Computed values

At the HSE06 level, a neutral H vacancy in K2SiH6 (P-3m1) (54-atom cell) shows a computed largest E_g near the Fermi energy of 1.945 eV, a computed highest occupied to lowest unoccupied eigenvalue gap of 0.611 eV, a total spin moment m_s of the cell of 1 Bohr magnetons and a maximum atom-resolved spin moment of 0.039 Bohr magnetons.
At the SOGGA11 level, CdPb3Se6Sn2 (P1) shows a computed largest E_g near the Fermi energy of 0.208 eV and a computed highest occupied to lowest unoccupied eigenvalue gap of 0.208 eV.